Calculated properties

We ran DFT-r2SCAN on GaBaGe [P$\bar{6}$m2, No. 187] (remark: doubtful: the cell and its end members may not have kept one structure) and found that its enthalpy of mixing ΔH$_{mix}$ from the P6/mmm end members BaGa$_2$ and BaGe$_2$ is -85.65 meV atom⁻¹.
We ran DFT-HSE06 on GaBa$_4$Ge$_7$ [P$\bar{6}$m2, No. 187] (remark: doubtful: the cell and its end members may not have kept one structure) and found that its enthalpy of mixing ΔH$_{mix}$ from the P6/mmm end members BaGa$_2$ and BaGe$_2$ is -17.60 meV atom⁻¹.